Simulation summary

Compound & Space group & Theory & Remark & Magnetic moment [μB per atom] \\
\hline
InCd2AgSe4 & I-42m, No. 121 & r2SCAN+rVV10 & - & 0.00 \\
Cs6TeI2 & Fm-3m, No. 225 & DFT-PBE & - & 0.00 \\
HfNiS2 & P63mc, No. 186 & DFT-r2SCAN & - & 0.00 \\
BeCN2 & Pmc21 & DFT-r2SCAN & - & 0.00 \\
NiB7P9 & P3m1, No. 156 & DFT-r2SCAN & the magnetic order is undecided & 0.02 \\
ZnNaAs & P4/nmm, No. 129 & DFT-HSE06 & - & 0.00 \\
Rh6Ti2B & Fm-3m, No. 225 & DFT-r2SCAN & - & 0.00 \\
ReCoSrO6 & P4/nmm, No. 129 & r2SCAN+U & - & 0.00 \\
HgO & Ibca, No. 73 & r2SCAN+D4 & - & 0.00 \\
Hg3SeS3 & P-1, No. 2 & r2SCAN+rVV10 & - & 0.00 \\
KClO4 & Fmm2 & DFT-PBE & - & 0.00 \\
antiperovskite InTi3C & - & DFT-r2SCAN & - & 0.00 \\
YNaTeSe & P3m1, No. 156 & r2SCAN+rVV10 & - & 0.00 \\
Re3WHf2 & P63/mmc, No. 194 & DFT-r2SCAN & - & 0.00 \\
TiIF3 & Cmcm, No. 63 & r2SCAN+D4 & - & 0.00 \\
Pd2HfIn & Fm-3m & DFT-r2SCAN & - & 0.00 \\
YLiCs2F6 & Fm-3m, No. 225 & DFT-HSE06 & - & 0.00 \\
SnPbS2 & R-3m, No. 166 & HSEsol & - & 0.00 \\
CrLiRbO4 & P31c, No. 159 & DFT-PBE & - & 0.00 \\
CrLi2F4 & I-4, No. 82 & r2SCAN+U & - & 0.57 \\
PaAcO4 & R-3m, No. 166 & r2SCANh & - & 0.00 \\
Li7B4AsO12 & P2, No. 3 & DFT-r2SCAN & - & 0.00 \\
AuKSe & Cmcm, No. 63 & r2SCAN+rVV10 & - & 0.00 \\
Na2CrF4 & P21/c & r2SCAN+U+rVV10 & the magnetic order is undecided & 0.57 \\
Cs2KCrCl6 & Fm-3m & r2SCAN+U+rVV10 & - & 0.00 \\
MnSrN & P4/nmm, No. 129 & DFT-r2SCAN & - & 0.00 \\
V2AlO5 & Fdd2, No. 43 & r2SCAN+U & - & 0.00 \\
VFe3Mn2O8 & C2/m, No. 12 & r2SCAN+U & - & 1.50 \\
IrSn2NaS6 & C2/m, No. 12 & DFT-PBE & - & 0.00 \\
RbGe2 & P63/mmc, No. 194 & DFT-r2SCAN & - & 0.00 \\
OsCuF6 & R-3, No. 148 & DFT-r2SCAN & - & 0.38 \\
WY6O12 & R-3, No. 148 & DFT-PBE & - & 0.00 \\